Calculated properties

Calculations on MoO2Cl2 adsorbed on a full inhibitor layer of (dimethylamino)trimethylsilane (bound by SiMe3(NMe2) + H* → SiC3H9* + C2H7N; 2.8 per nm²) on amorphous SiO2 with 4.1 OH per nm² (1.45 nm² cell) with ωB97M-V//r2SCAN+rVV10 (remark: not checked against measurements; one patch of a glass that a learned potential made; the slab has a lower form) yield a molecular adsorption energy (negative if bound) of -0.48 eV.
With r2SCAN+rVV10, we obtain for ethanol adsorbed on bare Ru(0001) slab (simulation cell cross-section 1.01 nm²) a molecular adsorption energy (negative if bound) of -1.01 eV.
Calculations on (cyclopentadienyl)tris(dimethylamido)hafnium adsorbed on a full inhibitor layer of methanesulfonic acid (bound by MeSO3H + NH2* → CH3SO3* + NH3; 3.4 per nm²), less one molecule per cell, on amorphous Si3N4 with surface densities of 4.3 NH2 and 4.3 NH per nm² (simulation cell cross-section 1.16 nm²) with optB88-vdW//r2SCAN+rVV10 (remark: not checked against measurements; one patch of a glass that a learned potential made; the slab has a lower form) yield a molecular adsorption energy (negative if bound) of -1.24 eV.
With r2SCAN+rVV10, we obtain for WCl5 adsorbed on a full inhibitor layer of aniline (bound by aniline → C6H6N* + ½ H2; 4.5 per nm²), less one molecule per cell, on clean (100)-oriented TiN surface (simulation cell cross-section 1.78 nm²) (remark: not checked against measurements; the adsorbed precursor is ionized, so this holds only at about one per cell) a molecular adsorption energy (negative if bound) of -1.09 eV.
Calculations on tetrakis(dimethylamido)hafnium adsorbed on a full inhibitor layer of (diethylamino)trimethylsilane (bound by SiMe3(NEt2) + H* → SiC3H9* + C4H11N; 2.5 per nm²), less one molecule per cell, on amorphous HfO2 with 6.7 OH per nm² (1.19 nm² cell) with rev-vdW-DF2//r2SCAN+rVV10 (remark: not checked against measurements; one patch of a glass that a learned potential made) yield a molecular adsorption energy (negative if bound) of -0.90 eV.
With rev-vdW-DF2//r2SCAN+rVV10, we obtain for tetrakis(ethylmethylamido)hafnium adsorbed on a full inhibitor layer of pyridine (bound by pyridine → C5H4N* + ½ H2; 4.7 per nm²), less one molecule per cell, on bare W(110) slab (simulation cell cross-section 1.48 nm²) (remark: not checked against measurements) a molecular adsorption energy (negative if bound) of -0.94 eV.
With optB88-vdW//r2SCAN+rVV10, we obtain for butanoic acid adsorbed on bare Mo(110) (1.12 nm² cell) (remark: not checked against measurements) a molecular adsorption energy (negative if bound) of -1.84 eV.
With optB88-vdW//r2SCAN+rVV10, we obtain for (cyclopentadienyl)tris(dimethylamido)hafnium adsorbed on a full inhibitor layer of butylphosphonic acid (bound by BuPO3H2 → PC4H10O3* + ½ H2; 5.4 per nm²) on bare Cu(111) (1.48 nm² cell) (remark: not checked against measurements) a molecular adsorption energy (negative if bound) of -0.77 eV.